Crystal & Space group & Case & Method & Remark & Result \\
\hline
short-circuited TiN(111)/Al$_{0.67}$Sc$_{0.33}$N(0001)/TiN(111) capacitor with a wurtzite film and Ti-terminated electrodes & - & 8 cation layers, zigzag-chain ordered alloy, rock-salt TiN lattice-matched to the film, abrupt monodomain, interfacial electrode metal plane at the top interface substituted by Ta, polarization directed toward the top interface & HSE06 band edges on the r2SCAN+rVV10 line-up & this method missed its lab check; the electrode is strained by up to 5.6% & electron barrier Φ$_{e}$ at the interface with negative bound polarization charge 1.01 eV; Schottky barrier for electrons Φ$_{Bn}$ (P toward the contact) 1.89 eV; p-type Schottky barrier with polarisation pointing away from the interface 3.27 eV; hole barrier Φ$_{h}$ at the interface with positive bound polarization charge 2.39 eV \\
CH$_{2}$NH$_{2}$* → CHNH$_{2}$* + H* on Al/Cu-terminated θ-CuAl$_{2}$(101) & - & - & optB88-vdW//rev-vdW-DF2 & not checked against measurements & energy of reaction with all species adsorbed separately 0.56 eV \\
gaseous MgCpCl & - & name: chloro(cyclopentadienyl)magnesium & binary-encounter-Bethe (BEB) theory on G0W0 levels//ωB97X-D3(BJ) & not checked against measurements & total electron ionization cross section at 70 eV 17.6 Å²; total electron ionization cross section at 100 eV 16.8 Å²; total electron ionization cross section at 200 eV 13.0 Å²; total electron ionization cross section at 500 eV 7.44 Å²; total electron ionization cross section at 1000 eV 4.47 Å² \\
Ga-Zn-O in the amorphous phase (Ga:Zn at. ratio 1:5) & - & Zn atom (bonded to 4 O; 2.96 Å from the defect) at an O vacancy holding two H (charge +2; as one H on metal and a hydroxyl; the missing O was bonded to 4 Zn; nearest metals Zn at 1.9 Å, Zn at 1.9 Å, Zn at 2.3 Å, Zn at 2.9 Å and Zn at 3.1 Å) & LAK on r2SCAN geometries & such values missed their lab check; a learned potential made the glass & ⁶⁷Zn quadrupole coupling constant (C_Q) 32.7 MHz \\
gas-phase reaction TaCl$_{4}$F + HF → TaCl$_{3}$F$_{2}$ + HCl & - & - & transition-state theory with Eckart tunneling on ωB97M-V//ωB97X-D3(BJ) & this method missed its lab check on rates; overstated, as the saddle lies below the reactants & log10 k$_{HPL}$ at 100 °C (k in cm³/molecule/s) -12.2; log10 k$_{HPL}$ at 200 °C (k in cm³/molecule/s) -12.3; log10 k$_{HPL}$ at 300 °C (k in cm³/molecule/s) -12.3; log10 k$_{HPL}$ at 400 °C (k in cm³/molecule/s) -12.3 \\
H$_{2}$O$_{2}$/F⁻ oxidation of the Si-Si bond in the silicon cluster model SiH(SiH$_{3}$)F-SiH$_{3}$, in water & - & microsolvated by 3 additional waters, 1 M etchant with its components preassociated, oxidation via a stepwise route & LC-ωPBE-D3(BJ)/SMD//B3LYP-D4 & this method missed its lab check & ΔG(separated reactants → reactant complex) at 25 °C 12.8 kJ mol⁻¹; Gibbs free energy of the intermediate (adduct) relative to the separated reactants at 25 °C 20.7 kJ mol⁻¹; Gibbs free energy of TS2 (Si–O bond formation, Si–Si and O–O bond cleavage, 3 H transfers) relative to the separated reactants at 25 °C 68.0 kJ mol⁻¹; Gibbs energy ΔG of the post-reactive complex relative to the reactants at infinite separation (25 °C) -520.9 kJ mol⁻¹ \\
Fe_Hf defect in a free-standing 1T-HfSe$_{2}$ monolayer & - & - & dielectric-dependent range-separated hybrid r2SCAN & a shallow level, mostly set by the cell's size; depends on the cell's size; such values missed their lab check & acceptor level (0/−1) above E$_{v}$ 0.55 eV; acceptor level (0/−1) below E$_{c}$ 1.50 eV; defect level ε(0/-1) with respect to the vacuum level -5.94 eV \\
Na adatom on bare TaC(100) & - & - & RPBE & the same calculation in r2SCAN+rVV10 missed its lab check on metal adatoms; the program warned about an electronic state & E$_{b}$ of the adatom relative to the free atom (negative = bound) -0.924 eV \\
wurtzite AlN & P63mc & Ga on Al's site next to Y on Al's site, charge +1, spin 1/2, about C1 symmetry, nucleus: Al with 4 N at 1.85 to 1.91 Å, 1.91 Å from the atom with the most spin & HSE06 & - & quadrupole coupling constant C$_{Q}$(²⁷Al) 7.78 MHz; electric field gradient asymmetry parameter 0.65; spin density integrated over the atom's Voronoi cell -0.006 electrons; s contribution to the site's PAW-sphere spin magnetisation -0.003 electrons; atomic p spin population ρ$_{p}$ (PAW sphere) -0.005 electrons; d-orbital spin population in the atom's PAW sphere 0.003 electrons \\
H/Ru(0001) (1 ML, fcc hollow) & - & O atom (in C8H21HfO4; bonded to C and Hf; O-C 1.40 Å, O-Hf 1.91 Å) of reacted Hf(OEt)4 (turned into C8H21HfO4 (with H from the slab, on Ru)), surface coverage 0.63 nm⁻² & r2SCAN ΔSCF on r2SCAN+rVV10 geometries & its lab check passed, but had no case like this; other products may be lower & O 1s BE (vs. E$_{F}$, one-point calibration to experiment) 530.79 eV \\
pseudomorphic Si0.5Ge0.5 on Si(001) & - & Si vacancy (charge 0; 7.7 Å into the Si0.5Ge0.5 from the interface; nearest its centre are Ge at 2.0 Å, Si at 2.1 Å and Si at 2.1 Å) in a stack & PBEsol on HSE06 geometries & atoms' shifts narrowly missed their lab check; one small model of the interface & defect-induced initial-state Si 2p core-level shift for one atom 3.8 Å from the defect center -0.04 eV; mean defect-induced chemical shift of the germanium 2p binding energy (initial state, 2 atoms at 3.9 Å from the defect centre) -0.08 eV; mean defect-induced chemical shift of the silicon 2p binding energy (initial state, 4 atoms at 3.9 Å from the defect centre) -0.09 eV; defect-induced initial-state Si 2p core-level shift for one atom 4.0 Å from the defect center -0.11 eV; defect-induced initial-state Ge 2p core-level shift for one atom 4.4 Å from the defect center -0.01 eV \\
clean C54-TiSi$_{2}$(001) & - & Cl atom (bonded to Ti of the surface; one of 3 alike) of reacted PCl3 (split into P (on Si and Ti) and 3 × Cl (on Ti)), surface coverage 0.64 nm⁻² & PBEsol ΔSCF on r2SCAN+rVV10 geometries & its lab check passed, but had no case like this; the thin slab distorts; the surface is metastable, as it has a lower form; other products may be lower & Cl 2p3/2 BE (vs. E$_{F}$, one-point calibration to experiment) 197.94 eV \\